Computed values

formula	space group	system	theory	remark	E$_{f}$ [eV]
NbRuGe	No. 187	neutral Ru on the Nb site, 36-atom cell, μ$_{i}$ = μ$_{i}$(pure element)	r2SCAN+D3(BJ)-ATM	doubtful	1.11